Computed values

Calculations on Hf2P (P-62m) with PBEsol yield a density of states within about 0.2 eV of the Fermi energy of 0.654 states/eV per atom.
Calculations on molybdenum dioxide (#225) with rev-vdW-DF2 yield a formation energy of -1.87 eV per atom. Measurements on MoO2 (monoclinic, P21/c) find a formation enthalpy of -589 kJ/mol.